DFT results

Calculations on MoCl5 adsorbed on a full inhibitor layer of phenylphosphonic acid (bound by PhPO3H2 + OH* → PC6H6O3* + H2O; 3.4 per nm²), less one molecule per cell, on OH-terminated amorphous SiO₂ (4.1 OH nm⁻²) (1.45 nm² cell) with rev-vdW-DF2//r2SCAN+rVV10 (remark: not checked against measurements; one patch of a glass that a learned potential made; the slab has a lower form) yield an E_ads of the molecule (negative = bound) of -1.55 eV. With optB88-vdW//r2SCAN+rVV10, we obtain for MoOCl4 adsorbed on a full inhibitor layer of bis(dimethylamino)dimethylsilane (bound by SiMe2(NMe2)2 → SiC4H12N* + C2H6N*; 1.3 per nm²), less one molecule per cell, on bare (110) face of tungsten (1.48 nm² cell) (remark: not checked against measurements; its electronic state is in doubt) an E_ads of the molecule (negative = bound) of -5.33 eV. Calculations on tetrakis(dimethylamido)hafnium adsorbed on a full inhibitor layer of pyridine (bound by pyridine → pyridine*; 2.5 per nm²) on bare Ru(0001) (1.57 nm² cell) with optB88-vdW//r2SCAN+rVV10 (remark: not checked against measurements) yield an E_ads of the molecule (negative = bound) of -1.05 eV. Calculations on Hf(NO3)4 adsorbed on a full inhibitor layer of acetic acid (bound by AcOH + NH2* → C2H3O2* + NH3; 4.3 per nm²), less one molecule per cell, on amorphous Si₃N₄ with 4.3 NH₂ and 4.3 NH per 100 Å² of surface (1.16 nm² cell) with r2SCAN+rVV10 (remark: not checked against measurements; one patch of a glass that a learned potential made; the slab has a lower form) yield an E_ads of the molecule (negative = bound) of -1.47 eV.